Simulation summary

1. HfGeO4 (space group I41/amd), hole-type charge carriers: HSE06 + spin-orbit coupling Seebeck coefficient at 900 K (doping 1e+18 per cm³) 861 μV/K, Seebeck coefficient at 900 K (doping 1e+19 per cm³) 663 μV/K, Seebeck coefficient at 900 K (doping 1e+20 per cm³) 464 μV/K, Seebeck coefficient at 900 K (doping 1e+21 per cm³) 268 μV/K
2. Cu2SO4 (space group Fddd), conduction-band electrons: r2SCAN + spin-orbit coupling Seebeck coefficient at 900 K (doping 1e+18 per cm³) -626 μV/K, Seebeck coefficient at 900 K (doping 1e+19 per cm³) -429 μV/K, Seebeck coefficient at 900 K (doping 1e+20 per cm³) -236 μV/K, Seebeck coefficient at 900 K (doping 1e+21 per cm³) -80 μV/K
3. Na2S2O7 (space group P-1), hole-type charge carriers: r2SCAN + spin-orbit coupling (remark: The holes are so heavy that they may hop rather than move in bands, which the calculation assumes) Seebeck coefficient at 900 K (doping 1e+18 per cm³) 808 μV/K, Seebeck coefficient at 900 K (doping 1e+19 per cm³) 610 μV/K, Seebeck coefficient at 900 K (doping 1e+20 per cm³) 412 μV/K, Seebeck coefficient at 900 K (doping 1e+21 per cm³) 212 μV/K
4. hexagonal WC (space group P-6m2), hole-type charge carriers: HSE06 + spin-orbit coupling Seebeck coefficient at 900 K (doping 1e+18 per cm³) 14 μV/K, Seebeck coefficient at 900 K (doping 1e+19 per cm³) 14 μV/K, Seebeck coefficient at 900 K (doping 1e+20 per cm³) 15 μV/K, Seebeck coefficient at 900 K (doping 1e+21 per cm³) 30 μV/K